Formula & Functional & Remark & Result \\
\hline
trigonal lanthanum oxide (0001) on a ML molybdenum ditelluride substrate & r²SCAN+rVV10 & this method missed its lab check & total (electronic + ionic) out-of-plane dielectric constant of the film 25.1 \\
interface between ScNiGa2 and cadmium selenide (0001) & DFT-r2SCAN & - & interfacial energy -0.10 J/m^2 \\
hexagonal vanadium phosphide (10-10)/orthorhombic ScAlN2(100) [wurtzite (11-20)] contact & r²SCAN+rVV10 with HSE06 band edges & this method failed a lab check: a barrier's change between two metals on one substrate & Schottky barrier Φn 1.67 eV; Schottky barrier Φp 2.54 eV \\
Cu3Au(111) on HfC(110) (rock salt structure) & r²SCAN+rVV10 & - & equilibrium interfacial distance d0 1.95 angstrom \\
amorphous zirconia–crystalline Hf3W interface, with 2 O/nm² at the interface & DFT-r2SCAN & a learned potential made the glass; this method failed its lab check & effective metal work function 3.506 eV \\
cubic yttrium monoselenide (100) on a tetragonal AlInAs2(001) [zincblende (100)] substrate & r²SCAN+rVV10 & - & smallest cross-interface atomic separation 3.00 angstrom; interfacial dipole shift -1.11 eV \\
tetragonal Bi2OS2(001) on a cubic cesium hydride (100) substrate & r²SCAN+rVV10 & - & interfacial work of separation 0.30 J/m^2; smallest cross-interface atomic separation 2.22 angstrom; interfacial dipole shift 1.65 eV \\
D03 LaMg3(110) on a monoclinic tantalum trisulfide (10-1) substrate & r²SCAN+rVV10 & - & interfacial work of separation 1.69 J/m^2; smallest cross-interface atomic separation 2.43 angstrom; CPD -1.18 eV \\